{"compound": "α-cristobalite SiO2(101) with 4.9 single silanols per nm²", "system": "loss peak (mostly the O-H stretch of weakly hydrogen-bonded OH bonded to Si; the lower in wavenumber of 2 such) in the infrared difference spectrum (after less before, reacting groups only, field normal to the surface, 20 cm-1 line width) of the step O-HfBr3* + NH3 → O-HfBr2(NH2)* + HBr (earlier: HfBr4 binds at O-H and loses Br as HBr), 1.6 nm² cell", "method": "r²SCAN+rVV10", "remark": "not checked against measurements; the product may have lower forms", "IR int. loss (normalized per cell, height-matched single line) [km/mol]": 120}